DFT results

r²SCAN run on ferroelectric orthorhombic (Pca2_1) Hf0.5Zr0.5O2 with 1.56% uncompensated oxygen vacancies (per O site), (111) film, +2% biaxial strain, Hf16Zr16O63 SQS cell, single domain, axis 1 = long axis, axis 3 ∥ P (fluorite reference) (remark: not checked against measurements) finished: piezoelectric coefficient e33 = -1.59 C/m2, piezoelectric coefficient e31 = -2.82 C/m2, piezoelectric coefficient e32 = -1.88 C/m2, piezoelectric coefficient e15 = -0.46 C/m2, piezoelectric coefficient e24 = 0.67 C/m2
HSE06 run on wurtzite Ga0.75Sc0.25N alloyed with Y at 2.08% of the cation sites, single-domain, fully relaxed Ga35Sc12YN48 supercell, one special quasi-random structure (remark: not checked against measurements) finished: piezoelectric coefficient e33 = 1.53 C/m2, piezoelectric coefficient e31 = -0.50 C/m2, piezoelectric coefficient e15 = -0.27 C/m2, effective thin-film piezoelectric coefficient e31,f = -1.19 C/m2
r²SCAN run on polar orthorhombic (Pca21) HfO2 with La on 6.25% of the cation sites and compensating vacancies on 1.56% of the O sites, (001) film at -3% biaxial strain, one quasi-random Hf30La2O63 cell, single domain, axis 1 the long one and 3 along the polarization as counted from fluorite (remark: not checked against measurements; functionals disagree widely) finished: piezoelectric coefficient e33 = -0.03 C/m2
GGA-PBEsol run on polar orthorhombic (Pca21) ZrO2 with N on 3.12% of the anion sites and compensating vacancies on 1.56% of the O sites, (001) film, ε_biaxial = +2%, Zr32O61N2 per cell, monodomain, long axis ∥ x_1, P (vs. fluorite) along +x_3 (remark: not checked against measurements) finished: piezoelectric coefficient e33 = -1.81 C/m2, piezoelectric coefficient e31 = -2.48 C/m2, piezoelectric coefficient e32 = -1.84 C/m2, piezoelectric coefficient e15 = -0.48 C/m2, piezoelectric coefficient e24 = 0.59 C/m2
GGA-PBEsol run on o-HfO2 (Pca2₁, polar), monodomain (001) film at a biaxial strain of +2%, Voigt axes set with 1 on the long axis and 3 on the polarization vector counted from the fluorite structure (remark: not checked against measurements) finished: piezoelectric coefficient e33 = -1.98 C/m2, piezoelectric coefficient e31 = -2.78 C/m2, piezoelectric coefficient e32 = -1.72 C/m2, piezoelectric coefficient e15 = -0.56 C/m2, piezoelectric coefficient e24 = 0.50 C/m2
r²SCAN run on wurtzite Al0.67Sc0.33N with B on 2.08% of the cation sites, stress-free, one quasi-random Al31Sc16BN48 cell, single domain (remark: not checked against measurements) finished: piezoelectric coefficient e33 = 2.59 C/m2, piezoelectric coefficient e31 = -0.72 C/m2, piezoelectric coefficient e15 = -0.23 C/m2, effective thin-film piezoelectric coefficient e31,f = -2.33 C/m2
GGA-PBEsol run on wurtzite GaN with Zn on 8.33% of the cation sites and O on 8.33% of the anion sites, stress-free, one quasi-random Ga44Zn4N44O4 cell, single domain (remark: not checked against measurements) finished: piezoelectric coefficient e33 = 0.77 C/m2, piezoelectric coefficient e31 = -0.43 C/m2, piezoelectric coefficient e15 = -0.29 C/m2, effective thin-film piezoelectric coefficient e31,f = -0.63 C/m2
r²SCAN+rVV10 run on ZrO2:Ce (Pca2₁, Ce on 12.5% of cation sites), (111) film, +2% biaxial strain, Zr28Ce4O64 SQS cell, single domain, axis 1 = long axis, axis 3 ∥ P (fluorite reference) (remark: not checked against measurements) finished: piezoelectric coefficient e33 = -1.65 C/m2, piezoelectric coefficient e31 = -2.40 C/m2, piezoelectric coefficient e32 = -1.99 C/m2, piezoelectric coefficient e15 = -0.32 C/m2, piezoelectric coefficient e24 = 0.74 C/m2
r²SCAN run on wurtzite AlN with Ca on 8.33% of the cation sites and O on 8.33% of the anion sites, stress-free, one quasi-random Al44Ca4N44O4 cell, single domain (remark: not checked against measurements) finished: piezoelectric coefficient e33 = 1.61 C/m2, piezoelectric coefficient e31 = -0.62 C/m2, piezoelectric coefficient e15 = -0.32 C/m2, effective thin-film piezoelectric coefficient e31,f = -1.17 C/m2
LDA run on wurtzite AlN alloyed with Er at 50% of the cation sites, single-domain, fully relaxed Al24Er24N48 supercell, one special quasi-random structure (remark: not checked against measurements) finished: piezoelectric coefficient e33 = 2.86 C/m2, piezoelectric coefficient e31 = -0.71 C/m2, piezoelectric coefficient e15 = -0.23 C/m2, effective thin-film piezoelectric coefficient e31,f = -2.84 C/m2
GGA-PBEsol run on Pca2₁ Hf0.5Zr0.5O2 with 3.12% Ta on cation sites and 1.56% N on anion sites, zero stress, single Zr16Hf15TaO63N SQS, single domain, axis 1 ∥ long axis, axis 3 ∥ P (fluorite reference) (remark: not checked against measurements) finished: piezoelectric coefficient e33 = -1.40 C/m2, piezoelectric coefficient e31 = -1.65 C/m2, piezoelectric coefficient e32 = -1.61 C/m2, piezoelectric coefficient e15 = -0.28 C/m2, piezoelectric coefficient e24 = 0.76 C/m2
r²SCAN run on polar orthorhombic (Pca21) ZrO2 with Sr on 3.12% of the cation sites and compensating vacancies on 1.56% of the O sites, (111) film at -3% biaxial strain, one quasi-random Zr31SrO63 cell, single domain, axis 1 the long one and 3 along the polarization as counted from fluorite (remark: not checked against measurements) finished: piezoelectric coefficient e33 = -2.61 C/m2, piezoelectric coefficient e31 = -1.31 C/m2, piezoelectric coefficient e32 = -2.61 C/m2, piezoelectric coefficient e15 = -0.16 C/m2, piezoelectric coefficient e24 = 0.76 C/m2